Crystal; Space group; Method; Result
Cr3 O24 P6 Ti1; P1; r2SCAN+U; "electrons per atom (filled shells, O 2p) 4.9; band centre from the valence band top (filled shells, O 2p) -3.21 eV"
Br6 Cs2 Tl1 Y1; P2_1/c; r2SCAN+rVV10; "electrons per atom (filled shells, Br 4p) 5.5; band centre from the valence band top (filled shells, Br 4p) -1.48 eV"
P1 Pd8 Si2; C2/m; DFT (r2SCAN); "electrons per atom (filled shells, Pd 4d) 9.3; band centre from the Fermi level (filled shells, Pd 4d) -3.36 eV; electrons per atom (filled shells, Si 3p) 2.7; band centre from the Fermi level (filled shells, Si 3p) -4.62 eV; electrons per atom (filled shells, P 3p) 3.5; band centre from the Fermi level (filled shells, P 3p) -5.23 eV"
Cl2 Na5 Nb1 S4; Amm2; r2SCAN+rVV10; "electrons per atom (filled shells, Nb 4d) 3.8; electrons per atom (filled shells, S 3p) 4.8; band centre from the valence band top (filled shells, S 3p) -1.47 eV; electrons per atom (filled shells, Cl 3p) 5.8; band centre from the valence band top (filled shells, Cl 3p) -2.28 eV"
Ba1 Ir3 Si7; R-3c; DFT (r2SCAN); "electrons per atom (filled shells, Ba 5p) 5.9; band centre from the Fermi level (filled shells, Ba 5p) -12.37 eV; electrons per atom (filled shells, Ir 5d) 8.1; band centre from the Fermi level (filled shells, Ir 5d) -3.48 eV; electrons per atom (filled shells, Si 3p) 2.7; band centre from the Fermi level (filled shells, Si 3p) -4.43 eV"
CaIrPtGa2; P4/nmm; DFT (r2SCAN); "electrons per atom (filled shells, Ir 5d) 8.3; band centre from the Fermi level (filled shells, Ir 5d) -2.61 eV; electrons per atom (filled shells, Pt 5d) 9.0; band centre from the Fermi level (filled shells, Pt 5d) -3.73 eV; electrons per atom (filled shells, Ga 4s) 1.3; band centre from the Fermi level (filled shells, Ga 4s) -7.07 eV"
As1 Bi1 Ga1 O6; P-31c; DFT (r2SCAN); "electrons per atom (filled shells, Bi 6s) 1.6; band centre from the Fermi level (filled shells, Bi 6s) -8.76 eV; electrons per atom (filled shells, Bi 6p) 1.2; band centre from the Fermi level (filled shells, Bi 6p) -4.78 eV; electrons per atom (filled shells, Ga 4s) 0.5; band centre from the Fermi level (filled shells, Ga 4s) -6.59 eV"
AgNi2CoF8; Cmmm; r2SCAN+U; "electrons per atom (filled shells, Ag 4d) 9.4; band centre from the valence band top (filled shells, Ag 4d) -2.50 eV; electrons per atom (filled shells, Ni 3d) 8.1; band centre from the valence band top (filled shells, Ni 3d) -2.90 eV; electrons per atom (filled shells, Co 3d) 7.0; band centre from the valence band top (filled shells, Co 3d) -2.77 eV"
La2IrPdAu; P4/nmm; DFT (r2SCAN); "electrons per atom (filled shells, Pd 4d) 9.4; band centre from the Fermi level (filled shells, Pd 4d) -2.59 eV; electrons per atom (filled shells, Au 5d) 9.5; band centre from the Fermi level (filled shells, Au 5d) -4.98 eV"
Co6 La12 Sr1; Im-3; DFT (r2SCAN); "electrons per atom (filled shells, La 5d) 2.3; band centre from the Fermi level (filled shells, La 5d) -1.42 eV; electrons per atom (filled shells, La 4f) 0.2; band centre from the Fermi level (filled shells, La 4f) -1.25 eV; electrons per atom (filled shells, Co 3d) 7.9; band centre from the Fermi level (filled shells, Co 3d) -1.70 eV"
La2 Li1 Na1 O12 Ti4; P1; DFT (r2SCAN); "electrons per atom (filled shells, La 5d) 1.1; band centre from the valence band top (filled shells, La 5d) -2.90 eV; electrons per atom (filled shells, La 4f) 0.2; band centre from the valence band top (filled shells, La 4f) -1.77 eV; electrons per atom (filled shells, Ti 3d) 2.0; band centre from the valence band top (filled shells, Ti 3d) -3.19 eV"
TlPaOS2; P4/mmm; DFT (r2SCAN); "electrons per atom (filled shells, Tl 6s) 1.9; band centre from the valence band top (filled shells, Tl 6s) -3.57 eV; electrons per atom (filled shells, Tl 6p) 0.8; band centre from the valence band top (filled shells, Tl 6p) -3.22 eV; electrons per atom (filled shells, Pa 6d) 2.2; band centre from the valence band top (filled shells, Pa 6d) -4.34 eV"